Simulation summary

[r2SCAN] Co2Ni8Ir (space group C2/m, monoclinic) (remark: metallic, and in good metals electrons carry most of the heat): ratio of bulk to shear moduli (K/G) = 2.20, longitudinal sound velocity = 5.87 km s⁻¹, transverse speed of sound = 3.12 km s⁻¹, average sound velocity = 3.49 km s⁻¹, Debye temperature TD = 468 K, minimum lattice thermal conductivity = 1.4 W m-1 K-1
[r2SCAN] Mn2ScSe3 (space group C2/m, monoclinic): DOS at the Fermi level = 0.18 per eV per atom
[r2SCAN+rVV10] BN (space group P-6m2): ΔEf = -1.41 eV atom⁻¹; vs measured: BN (phase not stated): formation enthalpy -59.97 kcal/mol, or -1.3 eV/atom (298 K, crystalline, fluorine bomb calorimetry)
[r2SCAN] PbB5O7F3 (space group Cmc2_1, orthorhombic): O 2p orbital occupancy per atom = 4.9, occupied O 2p band center relative to the valence band maximum = -3.34 eV, F 2p orbital occupancy per atom = 5.5, occupied F 2p band center relative to the valence band maximum = -3.74 eV
[r2SCAN] ZnAlF5·2H2O (space group Imma, orthorhombic): conduction-band density-of-states effective mass = 0.54 m_e, effective density of states in the conduction band at 300 K = 9.8e+18 cm^-3, energy difference between the first and second conduction bands = 2.96 eV, hole eff. mass = 5.4 m_e, mh* (DOS) = 11 m_e, effective valence band density of states (300 K) = 9.5e+20 cm^-3
[r2SCAN + spin-orbit coupling] C5H4BrNO3 (space group Pna2_1, orthorhombic): valence-band spin splitting = 2 meV, conduction-band spin splitting = 0.00 meV
[r2SCAN] Ti2NbIr (space group Fm-3m, cubic): mean Bader charge on titanium atoms = 1.24 e, mean Bader charge on niobium atoms = 0.05 e, mean Bader charge on iridium atoms = -2.53 e
[r2SCAN] Mg14FeZn (space group Amm2, orthorhombic): ΔEf = 0.07 eV atom⁻¹
[r2SCAN] Sc9ZrAl2 (space group P4/mmm): modulus of the aluminum nuclear quadrupole coupling e²Qq/h = 1.96 MHz, highest pure quadrupole resonance frequency of aluminum = 0.588 MHz
[r2SCAN] ScHfAu (space group C2/m, monoclinic): CIE L* = 77, a* = 1, CIE 1976 b* coordinate = 2, CIELAB chroma C* = 3
[r2SCAN] CaCuMnSe3 (space group P2_1/m, monoclinic): Ca 3d contribution to N(EF) in states per eV per Ca atom = 0.15, Cu 3d contribution to N(EF) in states per eV per Cu atom = 0.39, Mn 3d contribution to N(EF) in states per eV per Mn atom = 0.48, Se 4p contribution to N(EF) in states per eV per Se atom = 0.62
[r2SCAN] Sc3Al4 (space group Immm, orthorhombic): Js = 0.084 T, P(EF) = 20 %
[r2SCAN+rVV10] InNpI6 (space group C2): average volume per atom = 42.3 Å³ per atom
[r2SCAN] KPt3AlO8 (space group Cm): electron effective mass m* = 4.40 m_e
[r2SCAN] Hf3FeGa3Ge2 (space group P-62m, hexagonal): ΔEf = -0.40 eV atom⁻¹
[r2SCAN] CaZn2Ga2 (space group I4/mmm, tetragonal): unscreened Drude plasma frequency ħω_p = 7.03 eV, minimum unscreened plasma energy over polarizations = 6.37 eV, lowest volume plasmon energy Ep = 13.10 eV, plasmonic FOM (−Re ε/Im ε) at 633 nm = 0.77, absorptance averaged over the solar spectrum in the opaque limit = 33 %, daylight transmittance of a 10 nm film = 28 %
[r2SCAN] NbCrB4 (space group Immm, orthorhombic): Nb 4d orbital occupancy per atom = 4.1, Nb 4d-band center vs. EF (occupied states) = -4.46 eV, Cr 3d orbital occupancy per atom = 5.0, Cr 3d-band center vs. EF (occupied states) = -2.55 eV, B 2p orbital occupancy per atom = 2.5, B 2p-band center vs. EF (occupied states) = -5.78 eV
[r2SCAN + spin-orbit coupling] Cs2Ti(BO3)2 (space group R-3m, rhombohedral): valence-band spin splitting = 0.00 meV, spin-splitting coefficient αVB = 0.00 eV Å, conduction-band spin splitting = 0.00 meV, conduction band spin splitting parameter αc = 0.00 eV Å
[r2SCAN+rVV10] MgIn4SnSe8 (space group R3m): CIE L* = 59, a* = -4, CIE 1976 b* coordinate = -5, CIELAB chroma C* = 6
[r2SCAN] YPd6Zn5 (space group Cmmm): spectral extent of optical hyperbolicity = 0.00 eV, interband ε2 averaged over 800–2500 nm = 35
[r2SCAN] SrMg4Al (space group Pmma): spectral extent of optical hyperbolicity = 0.00 eV, interband ε2 averaged over 800–2500 nm = 42
[r2SCAN+rVV10] C12H13NO (space group P2_1, monoclinic): theoretical smallest direct band-gap energy Eg,dir = 2.03 eV
[r2SCAN] V6ZnAl5 (space group Immm, orthorhombic) (remark: With all its spins parallel, the crystal lies 106 meV per spin above this order in r2SCAN, which is far less than in the model. So its spins don't follow the model, and none of these values can be relied on): Néel temperature TN = 1980 K, mean-field estimate of the ordering temperature = 2530 K, Curie–Weiss θ = -1600 K, bandwidth of the spin-wave dispersion = 801 meV, maximum spin wave speed c_max = 210 km s⁻¹
[r2SCAN] Cu6Zn2Ga (space group C2/m, monoclinic): imaginary part of the interband dielectric function at 0.5 eV = 46, imaginary part of the interband dielectric function at 0.75 eV = 22, imaginary part of the interband dielectric function at 1 eV = 15, imaginary part of the interband dielectric function at 1.25 eV = 9.9, imaginary part of the interband dielectric function at 1.5 eV = 6.3, imaginary part of the interband dielectric function at 2 eV = 6.4